First-principles data

PBEsol run on CaNi12Ge3As4 [#174] finished: K0 = 145 GPa
HSE06 run on Ca4ScGaAl2O10 [#14] finished: cell volume per atom = 12.2 A^3/atom
r2SCAN run on SrCa3Cd2O6 [C2/m] finished: K0 = 119 GPa
r²SCAN+rVV10 run on Nd5CdTe4 [#87] finished: cell volume per atom = 31.6 A^3/atom
r2SCAN run on Ir2Ga2Ge [#60] finished: shear modulus = 84 GPa, E = 219 GPa
r2SCAN run on FeB-type YPt finished: magnetization M = 0.00 μB/atom
r2SCAN run on (011)-oriented Yb2NiZnSn2 surface [#26] finished: r2SCAN-calculated energy of nondissociative adsorption of NH3 = -0.98 eV
r²SCAN0 run on Ca7PbTe8F48 [#160] finished: magnetization M = 0.00 μB/atom
r²SCAN, against HSE06's band edges run on ordered Mg0.75Zn0.25S [#215], H_i finished: donor CTL below the CB minimum = 1.62 eV, depth of the deepest CTL from the closest band edge = 1.62 eV, energy of the defect's acceptor level (E_VBM = 0) = 2.48 eV, defect formation energy of interstitial hydrogen in the +1 charge state for EF at the top of the valence band = -0.34 eV
HSE06 run on Cr11V4O24 [#146] finished: cell volume per atom = 9.8 A^3/atom
r2SCAN run on (10-11)-oriented BaNb2O6 surface [#162] finished: valence band maximum below the vacuum level = 7.21 eV
r2SCAN run on Ni12In4N3 [#229] finished: cell volume per atom = 11.6 A^3/atom
r2SCAN run on Cs2NiW3O12 [R32] finished: K0 = 123 GPa
r2SCAN run on Ag3PSe4 [Pmn21], (010) surface finished: valence band maximum below the vacuum level = 5.28 eV
r2SCAN run on Gd3HfO5N [#36] finished: K0 = 94 GPa
r2SCAN run on Zr11C10O2 [#164] finished: D_calc = 6.48 g/cc, energy relative to competing phases = 40 meV/atom, cohesive energy (E_coh) = 7.60 eV/atom, electronic density of states at the Fermi level N(EF) = 0.10 per eV per atom
r2SCAN run on BaRuO3 [P63/mmc] finished: average surface energy γ_avg of the Wulff particle = 0.72 J m-2, Wulff area fraction of the main facet family = 65 %, Wulff shape flatness = 1, elongation of the Wulff shape = 2.35, equilibrium crystal shape (ECS) sphericity Ψ = 0.85, formation energy of a 5-nanometer particle = -1.925 eV/atom
r2SCAN run on Co2PtGe4As2 [#14] finished: enthalpy of formation = -0.17 eV/atom
r2SCAN run on Mo5B5Sb [Cmmm] finished: cell volume per atom = 12.3 A^3/atom
r2SCAN run on Cu7NiO4 [#166] finished: enthalpy of formation = -0.46 eV/atom
r2SCAN run on BiScS3 [#161] finished: cell volume per atom = 24.0 A^3/atom
r²SCAN (on a learned potential's structures, which DFT didn't relax again where its forces were small, with any size correction from that potential's own relaxations) run on SrCa2N2 [#12], ion: Ca, by: vacancy, directions: 1 finished: Em(V_Ca) along the lowest-barrier path = 0.59 eV
r2SCAN run on Gd2Zr2O7 [#40] (remark: the magnetic order is undecided) finished: maximum atomic magnetic moment μ_max = 6.88 Bohr magnetons, net magnetization = 0.00 T, E(lowest non-FM order) − E(FM) = -2 meV per magnetic atom
r2SCAN run on Ta6WN7 [#174] finished: magnetization M = 0.00 μB/atom
r2SCAN run on Li3CaYSiN4 [C2/m] finished: ε∞ (r2SCAN) = 5.25
band alignment (HSE06, as a correction to r²SCAN) run on SmHfTaO6 [P212121], (201) surface, against: GaAs (remark: about 0.9 eV more on a face of like energy; 4f levels left out) finished: HSE06 valence band offset (hole barrier) from GaAs = 2.04 eV
HSE06 run on CdZnBe2Te4 [#31] finished: hole Fermi surface complexity factor (HSE06) = 1.0, smallest eigenvalue of the HSE06 hole effective mass tensor = 0.22 mₑ, mh* in the heaviest direction (HSE06) = 0.83 mₑ, HSE06 minimum direct VB1–VB2 splitting near the VBM = 0.13 eV, assured Nv*K* for holes (HSE06) = 1.0, assured hole density-of-states effective mass (HSE06) = 0.41 mₑ
r²SCAN+rVV10 run on BaHg3ZnTe5 [#19] finished: enthalpy of formation = -0.59 eV/atom
BEEF-vdW, on RPBE's structures run on (111)-oriented alpha-Rh2As surface, slab: large finished: ΔE_ads of H* (DFT, BEEF-vdW) = 0.29 eV, ΔE_ads of S* (DFT, BEEF-vdW) = -0.63 eV, BEEF-vdW adsorption energy of H relative to that of S = 0.92 eV
r²SCAN+rVV10 run on Hg2SnSiAs4 [I-4] finished: K0 = 64 GPa
r2SCAN run on KZr2BO2 [P-3m1] finished: K0 = 122 GPa
r²SCAN+rVV10 run on (131)-oriented Li3YIn2S6 surface [#12], against: water (remark: about 1.0 eV less on a face of like energy) finished: semi-local DFT ionization potential (IP) = 5.70 eV, χ (semilocal DFT) = 3.37 eV